Q: What does ωB97M-V/SMD//B3LYP-D4 with 12 explicit outer waters give for [Hf(C2H3O2)2(OH)2(H2O)2] (solvent: water) (pentagonal bipyramidal, singlet, ligand bound by 3 carboxyl O; ligand, in any protonation state: acetate)?
A: The total intrinsic atomic orbital charge on the outer waters is -0.01 e.

Task: estimate the HSE06 on r²SCAN geometries result for an O atom (bonded to 1 Ga and 3 Zn; 2.89 Å from the defect) at an O vacancy (charge 0; the missing O was bonded to 3 Ga; nearest metals Ga at 1.5 Å, Ga at 1.7 Å, Ga at 2.7 Å, Zn at 3.1 Å and Zn at 3.2 Å) in non-crystalline Ga-Zn oxide of metal composition Ga:Zn = 1:1 (remark: such values missed their lab check; a learned potential made the glass).
Answer: quadrupole coupling C_Q of ¹⁷O 2.90 MHz

Task: estimate the HSE06-D3(BJ)//r²SCAN+rVV10 result for the etch step (*O)SiF3 + MeOH(g) → *OH + SiF3(OCH3)(g) (MeOH breaking the last Si-O back bond; once the site has reacted with 2 HF) on hydroxylated α-cristobalite SiO2(101) (4.9 OH/nm², single silanols) (1.63 nm² cell) (remark: r2SCAN+rVV10 missed its lab check on barriers; a higher saddle may lie on the way; the saddle covers only a later part of the step).
Answer: activation barrier (from the adsorbed state) 1.36 eV and transition-state energy (relative to the separated reactants) 0.62 eV

Task: estimate the HSE06 (partly with r²SCAN force constants) + T-matrix and Boltzmann transport result for a titanium interstitial defect in elemental silicon (Si) (charge +1, 3 unpaired electrons, no free-carrier scattering, 1e20 defects/cm³) (remark: the same calculation in r2SCAN missed its lab check on dopants that give free carriers; leaves out scattering by the defect's spin or reorientation).
Answer: mean phonon-defect scattering rate (1 THz) 0.10 ns⁻¹, mean phonon-defect scattering rate (1.5 THz) 0.56 ns⁻¹, mean phonon-defect scattering rate (2 THz) 2.0 ns⁻¹, mean phonon-defect scattering rate (3 THz) 14 ns⁻¹, mean phonon-defect scattering rate (4 THz) 66 ns⁻¹ and mean phonon-defect scattering rate (6 THz) 140 ns⁻¹

Q: What does DD-r²SCAN give for P on Hf's site in monoclinic HfO2 [P21/c] (net spin 0 μB at charge +1 and 1 μB at charge 0, in a metastable form at charge +1) (remark: one charge is never the lowest (negative U); the host also self-traps holes; such values missed their lab check)?
A: The vertical emission energy if radiative (hole capture at charge 0) is 0.72 eV.

Task: estimate the r2SCAN meta-GGA result for a Ga atom (bonded to 4 O; 3.84 Å from the defect) at interstitial H (charge -1; as H on metal; nearest metals Ga at 1.7 Å, Zn at 1.8 Å, Zn at 2.1 Å, Zn at 3.3 Å and Ga at 3.7 Å) in amorphous InGaZnO4 of low density (5.53 g/cm³) (remark: such values missed their lab check; a learned potential made the glass; usually not the lowest form at this charge; includes a lasting rearrangement of the glass).
Answer: quadrupole coupling C_Q of ⁷¹Ga 20.7 MHz and field-gradient asymmetry η 0.41

Task: estimate the r²SCAN+rVV10 result for the P21/c monoclinic phase of HfO2 with Sc dopants at 12.5% of cation sites and charge-neutralizing O vacancies at 3.12% of sites (clamped to the polar phase's (111) plane at +2% biaxial strain, in its own lowest orientation, one quasi-random Hf28Sc4O62 cell).
Answer: effective coordination number of Sc 6.1, mean bond length of Sc 2.120 Å, effective coordination number of Hf 6.5, mean bond length of Hf 2.117 Å, effective coordination number of O 3.4 and mean bond length of O 2.116 Å

Q: What does scalar-relativistic r²SCAN give for a neutral Si atom interacting with a neutral Rh atom in vacuum (lowest electronic state found, spin-unrestricted)?
A: The expectation value of S² (1.1 Å apart) is 0.75, the expectation value of S² (1.2 Å apart) is 0.76, the expectation value of S² (1.3 Å apart) is 0.76, the expectation value of S² (1.4 Å apart) is 0.76, the expectation value of S² (1.5 Å apart) is 0.76 and the expectation value of S² (1.6 Å apart) is 0.76.

Q: What does ωB97M-V//ωB97X-D3(BJ) give for gaseous MoF5(NHMe) (name: pentafluoro(methylamido)molybdenum) (remark: not checked against measurements)?
A: The vertical ionization energy is 10.87 eV, the vertical electron affinity is 2.92 eV, the adiabatic electron affinity is 3.61 eV and the anion vertical detachment energy is 4.04 eV.

Task: estimate the r2SCAN meta-GGA result for Sb substituting for Si at the coincidence interface of tetragonal MoSi2(110) with Si-terminated 3C-SiC(111) (one solute atom per 0.71 nm², matched at 4:9 surface cells, rotated by 0.1°, SiC strained by -2% and -2.3%) (remark: not checked against measurements; an idealized interface, with no sites tried inside the SiC; includes a transfer of charge that parted faces wouldn't have).
Answer: free-surface segregation energy from a substitutional site in bulk MoSi2 (negative if bound) (solute on the SiC fracture surface) -3.55 eV

Task: estimate the DFT-LDA result for a bilayer of α-In2Se3 (fourfold side down) sliding from AbBcA BaAcB to AbBcA CbBaC stacking (sites lettered from the bottom, anions in capitals) (remark: not checked against measurements; rough, as the gap is nearly or fully closed; a layer's own planes slip at some shifts, so it may keep its form only by symmetry; a change to the β form may be easier than sliding).
Answer: sliding barrier (out of AbBcA CbBaC stacking) 23.95 meV per unit cell, sliding barrier per area (out of AbBcA CbBaC stacking) 1.745 meV/Å² and sliding barrier (out of AbBcA BaAcB stacking) 22.55 meV per unit cell

Q: What does DD-r²SCAN give for a nitrogen antisite on the aluminum site in aluminium nitride (AlN) (net spin 0 μB at charge 0 and 1 μB at charge -1, in a metastable form at charge 0)?
A: The transition level above valence band (0/-1) is 2.76 eV and the transition level below conduction band (0/-1) is 3.89 eV.

Task: estimate the r²SCAN+rVV10//rev-vdW-DF2 result for CH2C* dissociation into CH2* and C* on the N/Ti-terminated TiN(100) surface (remark: not checked against measurements).
Answer: reaction energy (each species adsorbed separately) 1.82 eV

Q: What does PBEsol with a finer k-mesh on r²SCAN+rVV10 geometries give for a ferroelectric Pca2_1 ZrO2(001) film sandwiched between Hf-terminated HfN(111) electrodes under short-circuit conditions (8 cation planes thick, rock-salt HfN strained to fit the film, abrupt single-domain model, polarization counted from cubic fluorite) (remark: the same calculation in HSE06 missed its lab check; a band edge is near the Fermi level in r2SCAN+rVV10, so carriers may spill into the film)?
A: The electron barrier (interface that the polarization points away from) is 0.77 eV, the electron barrier (interface that the polarization points toward) is 0.18 eV, the hole barrier (interface that the polarization points away from) is 3.08 eV and the hole barrier (interface that the polarization points toward) is 3.68 eV.

Task: estimate the transition-state theory on r²SCAN+rVV10 result for the reaction O-H* + TiCl4 → O-TiCl3* + HCl at a full inhibitor layer of acetic acid (bound by AcOH + OH* → C2H3O2* + H2O; 4.1 per nm²), less one molecule per cell, on amorphous TiO2 with 4.1 OH/nm² (1.46 nm² cell, gas at 10 Pa) (remark: not checked against measurements; one patch of a glass that a learned potential made; with estimated vibrations).
Answer: log10 of the rate constant of desorption of the gaseous product in s⁻¹ (250 °C) 13.0 and log10 of the reaction probability per collision (250 °C) -0.4

Q: What does PBE0-D3(BJ)//ωB97X-D3(BJ) give for the gas-phase reaction between SiH2I2 and atomic H yielding SiHI2 and H2 by abstraction?
A: The reaction enthalpy at 298 K is -70.9 kJ/mol.